Calculated properties

compound	space group	theory	result
MgZn2(AsO4)2	P2_1/c, No. 14	HSE06	calculated direct band gap 5.02 eV; calculated band gap including spin-orbit coupling 4.88 eV
Ti3Ni2Rh2As4	Pm	HSE06	calculated band-gap energy 0.00 eV
RbTmP4O12	P2_1/c, No. 14	r2SCAN	energy separation ΔE to the next valence band 0.00 eV
Ba5Dy8Zn4O21	I4/m, No. 87	r2SCAN	conduction-band effective mass 2.20 m_e